DFT results

[r2SCAN with a full core hole] InGaZnO4 quenched into the amorphous state at 3 K ps⁻¹, O atom (of those within 4 Å) whose 1s level changes most at an O vacancy (charge 0) (remark: such values missed their lab check; a learned potential made the glass; some sites may ionize in a larger cell; some sites include a lasting rearrangement of the glass): onset of the O K-edge absorption (where the cross-section reaches 0.25 Mb, with 1 eV broadening, calibrated to ZnO's measured peak, mean over 31 sites) = 531.87 eV, onset of the O K-edge absorption (where the cross-section reaches 0.25 Mb, with 1 eV broadening, calibrated to ZnO's measured peak, lowest of 31 sites) = 531.04 eV, onset of the O K-edge absorption (where the cross-section reaches 0.25 Mb, with 1 eV broadening, calibrated to ZnO's measured peak, highest of 31 sites) = 533.02 eV, scatter (1σ) of the onset of the O K-edge absorption (over 31 sites) = 0.50 eV, onset of the O K-edge absorption (where the cross-section reaches 0.25 Mb, with 1 eV broadening, calibrated to ZnO's measured peak, mean over the 5 sites where it's bonded to 1 In and 2 Ga) = 532.07 eV